Computed values

crystal	space group	functional	remark	YbPt5–YbPd5 mixing energy (P6/mmm endmembers as reference) [meV per atom]
YbPdPt4	#65	SevenNet-0 (machine-learned potential)	doubtful: the cell and its end members may not have kept one structure	1.641
YbPd3Pt2	#65	DFT-PBEsol	doubtful: the cell and its end members may not have kept one structure	-29.77